At the TPSS level, ZrTaAlC in P-3m1 (remark: doubtful: it includes the strain energy of another functional's geometry) shows a formation energy of -0.64 eV atom⁻¹.

According to rSCAN, Cs2AgBiI6 in Fm-3m (remark: doubtful: it includes the strain energy of another functional's geometry) has a formation energy of -1.12 eV atom⁻¹.

At the LDA level, Ba6N2BiAs in Fm-3m (remark: doubtful: it includes the strain energy of another functional's geometry) shows a formation energy of -1.06 eV atom⁻¹.

At the rSCAN level, NbMoSe4 in Pmma (remark: doubtful: it includes the strain energy of another functional's geometry) shows a formation energy of -0.85 eV atom⁻¹.